Formula  Symmetry  Theory  Shear modulus G [GPa]  E-modulus [GPa]
monoclinic SmBiV₂W₂O₁₂  P2₁  r2SCAN+U  85  217
cubic TiB₁₂  Fm3̄m  r2SCAN  193  453
triclinic B₄O₃N₂  P1  r2SCAN+rVV10  63  156
orthorhombic Hf₆Ti₃Ta₃WAl₈  Cmm2  PBEsol  86  213
tetragonal TiTaN₂  P4/mmm  r2SCAN  176  448
tetragonal Ba₃Sc₂O₆  I4/mmm  r2SCAN  49  126
SrLaVO5  P21/c  r2SCAN  33  86
monoclinic Zn₃TeSe₂  Cc  r2SCAN+rVV10  28  73
orthorhombic RhPtSb  Pnma  r2SCAN+rVV10  42  116
monoclinic Lu₂WO₆  P2/c  r2SCAN  85  221
rhombohedral LiSr₄CeCd₄As₇  R3m  r2SCAN  32  80
rhombohedral Tm₃O₄F  R3̄m  r2SCAN  62  165